Calculated properties

Compound	Case	Method	Remark	Result
amorphous HfO2 surface bearing 6.7 OH groups per nm²	reaction HfCl4 → HfCl3* + Cl* at a full inhibitor layer of (dimethylamino)trimethylsilane (bound by SiMe3(NMe2) + H* → SiC3H9* + C2H7N; 2.5 per nm²), slab cell with a surface area of 1.19 nm²	HSE06-D3(BJ)//r2SCAN+rVV10	not checked against measurements; one patch of a glass that a learned potential made	adsorbed-product state energy with respect to the isolated reactants -1.73 eV
reaction Ru(CH3C(O)CC(CH3)O)(acac)* → Ru(acac)* + CH3C(O)CC(CH3)O* on Al-terminated RuAl(100)	acac: acetylacetonate	r2SCAN+rVV10//rev-vdW-DF2	this method puts whole depositions too far uphill	reaction energy with each species adsorbed separately 0.70 eV